Task: estimate the ωB97M-V/C-PCM//B3LYP-D4 result for the aqueous cleavage of the Si-N bond of Si(NHSiH3)2F-NHSiH3 (a cluster model of silicon nitride) by F⁻ with NH4⁺ (3 further explicit waters, etchant at 1 mol/L, its parts already together, associative path) (remark: this method missed its lab check; ωB97M-V's Si-N barriers are far below those from measured etch rates).
Answer: effective activation Gibbs energy at 25 °C (maximum rise above the lowest preceding minimum, reactants included) 48.7 kJ mol⁻¹ and log10 k (Eyring, per bond, k in s⁻¹, 25 °C, 1 M preassociated etchant) 4.3

Q: What does ωB97M-V/C-PCM//B3LYP-D4 give for Ge–Si oxidation by H2O2(aq) in SiGe modeled as the Ge(SiH3)(OH)2-SiH3 cluster (6 further explicit waters, etchant at 1 mol/L, an alternative to the lowest path found, multistep oxidation) (remark: this method missed its lab check; ωB97M-V's barriers for Ge and SiGe are far above those from measured etch rates)?
A: The effective activation Gibbs energy at 25 °C (maximum rise above the lowest preceding minimum, reactants included) is 103.4 kJ mol⁻¹.

Q: What does LC-ωPBE-D3(BJ)/SMD//B3LYP-D4 give for the aqueous cleavage of the Si-N bond of Si(NH2)3-NHSiF3 (a cluster model of silicon nitride) by HF with H3O⁺ (3 further explicit waters, etchant at 1 mol/L, its parts already together, associative path) (remark: this method missed its lab check; probably overstates the barrier, as another protonated group would leave first; ωB97M-V's Si-N barriers are far below those from measured etch rates)?
A: The effective activation Gibbs energy at 25 °C (maximum rise above the lowest preceding minimum, reactants included) is 86.1 kJ mol⁻¹ and the log10 k (Eyring, per bond, k in s⁻¹, 25 °C, 1 M preassociated etchant) is -2.3.

Q: What does ωB97M-V/SMD//B3LYP-D4 give for the Si-Ge oxidation reaction of SiH(GeH3)2-GeH3 (a molecular model of SiGe) with aqueous peroxyacetic acid (3 further explicit waters, etchant at 1 mol/L, multistep oxidation) (remark: this method missed its lab check; ωB97M-V's barriers for Ge and SiGe are far above those from measured etch rates)?
A: The effective activation Gibbs energy at 25 °C (maximum rise above the lowest preceding minimum, reactants included) is 121.2 kJ mol⁻¹, the decadic logarithm of the Eyring–Polanyi rate per bond in s⁻¹ at 25 °C with etchant at 1 mol dm⁻³ is -8.4 and the base-10 logarithm of the second-order rate constant per bond in L/(mol·s) from the Eyring equation at 25 °C and infinite dilution is -8.4.

Q: What does r²SCAN-D4/SMD//B3LYP-D4 give for the Si–O bond-breaking reaction in aqueous HF etching of As-doped oxide, modeled by the Si(OH)3-OAs(OH)2 cluster (3 further explicit waters, etchant at 1 mol/L, associative path) (remark: this method missed its lab check)?
A: The effective activation Gibbs energy at 25 °C (maximum rise above the lowest preceding minimum, reactants included) is 40.7 kJ mol⁻¹ and the decadic logarithm of the Eyring–Polanyi rate per bond in s⁻¹ at 25 °C with etchant at 1 mol dm⁻³ is 5.7.

Q: What does r²SCAN-D4/SMD//B3LYP-D4 give for OH⁻-induced splitting of Ge(SiH3)2(OH)-SiH3 (SiGe model cluster) at its Ge–Si bond under aqueous conditions (3 further explicit waters, etchant at 1 mol/L, direct path with no adduct) (remark: this method missed its lab check; ωB97M-V's barriers for Ge and SiGe are far above those from measured etch rates)?
A: The effective activation Gibbs energy at 25 °C (maximum rise above the lowest preceding minimum, reactants included) is 90.1 kJ mol⁻¹ and the decadic logarithm of the Eyring–Polanyi rate per bond in s⁻¹ at 25 °C with etchant at 1 mol dm⁻³ is -3.0.

Task: estimate the ωB97M-V/SMD//B3LYP-D4 result for the Si–O bond-breaking reaction in aqueous OH⁻ etching of strained SiO2, modeled at Si(OH)2-O in the ring cluster Si(OH)2O(SiH2O) (3 further explicit waters, etchant at 1 mol/L, associative path) (remark: this method missed its lab check).
Answer: effective activation Gibbs energy at 25 °C (maximum rise above the lowest preceding minimum, reactants included) 40.8 kJ mol⁻¹ and decadic logarithm of the Eyring–Polanyi rate per bond in s⁻¹ at 25 °C with etchant at 1 mol dm⁻³ 5.7

Q: What does LC-ωPBE-D3(BJ)/SMD//B3LYP-D4 give for OH⁻-induced splitting of Ge(SiH3)3-SiH3 (SiGe model cluster) at its Ge–Si bond under aqueous conditions (3 further explicit waters, etchant at 1 mol/L, direct path with no adduct) (remark: this method missed its lab check; ωB97M-V's barriers for Ge and SiGe are far above those from measured etch rates)?
A: The effective activation Gibbs energy at 25 °C (maximum rise above the lowest preceding minimum, reactants included) is 145.6 kJ mol⁻¹ and the decadic logarithm of the Eyring–Polanyi rate per bond in s⁻¹ at 25 °C with etchant at 1 mol dm⁻³ is -12.7.

Task: estimate the ωB97M-V/C-PCM//B3LYP-D4 result for HF2⁻-mediated Si–O cleavage of Si(OH)3-OGe(OH)3, a cluster model of oxidized SiGe, in aqueous solution (3 further explicit waters, etchant at 1 mol/L, associative path) (remark: this method missed its lab check).
Answer: effective activation Gibbs energy at 25 °C (maximum rise above the lowest preceding minimum, reactants included) 42.3 kJ mol⁻¹ and decadic logarithm of the Eyring–Polanyi rate per bond in s⁻¹ at 25 °C with etchant at 1 mol dm⁻³ 5.4

Task: estimate the r²SCAN-D4/SMD//B3LYP-D4 result for Si-N bond scission by aqueous H3PO4 in Si(NHSiH3)2(NH2)-NHSiH3 (a model cluster for Si3N4) (3 further explicit waters, etchant at 1 mol/L, associative path) (remark: this method missed its lab check; ωB97M-V's Si-N barriers are far below those from measured etch rates).
Answer: effective activation Gibbs energy at 25 °C (maximum rise above the lowest preceding minimum, reactants included) 35.0 kJ mol⁻¹ and decadic logarithm of the Eyring–Polanyi rate per bond in s⁻¹ at 25 °C with etchant at 1 mol dm⁻³ 6.7

Task: estimate the LC-ωPBE-D3(BJ)/SMD//B3LYP-D4 result for the aqueous-phase H2O2 oxidation of the Si(OH)2F-SiH3 cluster model of Si at its Si-Si bond (3 further explicit waters, etchant at 1 mol/L, multistep oxidation) (remark: this method missed its lab check).
Answer: effective activation Gibbs energy at 25 °C (maximum rise above the lowest preceding minimum, reactants included) 102.1 kJ mol⁻¹ and decadic logarithm of the Eyring–Polanyi rate per bond in s⁻¹ at 25 °C with etchant at 1 mol dm⁻³ -5.1

Task: estimate the LC-ωPBE-D3(BJ)/SMD//B3LYP-D4 result for the aqueous cleavage of the Si-N bond of SiF3-N(SiH3)2 (a cluster model of silicon nitride) by water (helped by NH4⁺) (3 further explicit waters, etchant at 1 mol/L, associative path) (remark: this method missed its lab check; ωB97M-V's Si-N barriers are far below those from measured etch rates).
Answer: effective activation Gibbs energy at 25 °C (maximum rise above the lowest preceding minimum, reactants included) 41.3 kJ mol⁻¹ and decadic logarithm of the Eyring–Polanyi rate per bond in s⁻¹ at 25 °C with etchant at 1 mol dm⁻³ 5.6